{"compound": "C (carbon)", "space_group": "#227", "system": "stretched along [111] with all other stress components relaxed to a constant 4 GPa hydrostatic pressure, stress and strain in excess of their hydrostatic values", "method": "r2SCAN meta-GGA", "smallest carbon–carbon separation at maximum stress between atoms that were neighbours at zero strain [Å]": 1.53, "maximum C-C distance at maximum stress among pairs that are neighbors at zero strain [Å]": 1.78}
{"compound": "Σ59 (7-13)[11-2] symmetric tilt grain boundary in rock-salt TaC", "method": "r2SCAN meta-GGA", "closest C-C approach [Å]": 1.49, "d_min(C-Ta) [Å]": 2.07, "closest Ta-Ta approach [Å]": 2.75}